Computed values

Calculations on Al2GaIn3P6 (space group P-4m2, no. 115) with HSE06 yield a computed lowest direct bandgap of 2.260 eV.